the gas-phase dissociative electron attachment e⁻ + Ir(CO)(NO) → Ir(CO)⁻ + NO was studied in B2GP-PLYP-D3(BJ)//ωB97X-D3(BJ) (remark: not checked against measurements), where its 0 K thermochemical limit for the reaction equals 1.53 eV.